Computed values

r2SCAN with HSE06 band edges predicts that an interstitial Ta atom in ordered AlSb0.125As0.875 (F-43m) (atomically ordered alloy, growth limit most favourable to defect formation, tantalum chemical potential of -0.38 eV measured from the element) (remark: a lower state may be missing; an unsure finite-size correction; not checked against measurements) has a charge-state +4 formation energy (E_F at the VB maximum) of 2.76 eV and a charge-state +3 formation energy (E_F at the VB maximum) of 2.15 eV. harmonic transition-state theory on r2SCAN+rVV10//rev-vdW-DF2 predicts that the reaction SiCl3F* → SiCl3* + F* on Si-terminated ZrSi2(021) (axes c < a < b) (remark: the same calculation in rev-vdW-DF2 missed its lab check on barriers; a lower path, on which other bonds change too, may exist; DFT didn't follow the whole path) has a log10 of the forward rate constant in s⁻¹ at 200 °C of 4.0, a log10 of the forward rate constant in s⁻¹ at 300 °C of 5.4, a log10 of the forward rate constant in s⁻¹ at 400 °C of 6.5, a log10(k_rev/s⁻¹) at 300 °C, per site at unit coverages of -3.9 and a log₁₀ of the surface reaction probability per collision from the gas phase at 300 °C of -7.8. HSE06 + transition-state theory with r2SCAN prefactors predicts that hydrogen interstitial (H_i) in a-In-Ga-Sn-O with In:Ga:Sn = 1:1:1 (mean across sites) (remark: a learned potential made the glass; not checked against measurements; in r2SCAN it would probably ionise first at some sites) has a log₁₀ Γ (Γ in s⁻¹), minimum-barrier H hop between metal sites, charge -1, T = 100 °C of 4.2, a log₁₀ Γ (Γ in s⁻¹), minimum-barrier H hop between metal sites, charge -1, T = 250 °C of 6.8 and a log₁₀ Γ (Γ in s⁻¹), minimum-barrier H hop between metal sites, charge -1, T = 400 °C of 8.3. DD-PBE0 on HSE06 geometries gives a Cd dopant on a Ge site in rutile GeO2 (P42/mnm) (charge state 0, spin S = 1, roughly D2h local symmetry) a net spin magnetization summed over all Cd sites of 0.32 electrons, a net spin magnetization summed over all Ge sites of -0.03 electrons and a net spin magnetization summed over all O sites of 1.70 electrons.